Calculated properties

| formula | symmetry | system | functional | magnetic ions' share of the states at the poorer edge of the gap by DMFT, taken as 0 if there is no gap or a wide band sets it [%] |
|---|---|---|---|---|
| MnAl4 | Cmcm | double counting: fixed, bands: r2scan, kelvin: 600 | r2SCAN+DMFT at 600 K with a fixed double counting | 0.00 |
| tetragonal CrNb12O10 | I4mm | double counting: following, bands: pbesol, kelvin: 600 | PBEsol+DMFT at 600 K | 0.00 |
| monoclinic C2Mn4Mo | C2/c | u: 6.4, double counting: fixed, bands: r2scan, kelvin: 600 | r2SCAN+DMFT at 600 K with U = 6.4 eV and a fixed double counting | 0.00 |
| orthorhombic AlCFe2Y | Cmcm | double counting: fixed, bands: pbesol, kelvin: 600 | PBEsol+DMFT at 600 K with a fixed double counting | 0.00 |